Simulation summary

[rev-vdW-DF2] sublimation Al2(hmds)2(Me)2(NH2)2(s) → Al2(hmds)2(Me)2(NH2)2(g), molecular crystal, space group P21/c, 2 formula units per primitive cell, hypothetical packing copied from the Ga analogue (remark: this method missed its lab check on differences between like compounds; probably too high, as the crystal has no thermal expansion or disorder; a very soft mode may overstate the entropy and pressure): sublimation entropy at 298 K and 1 bar = 285 J/(mol K)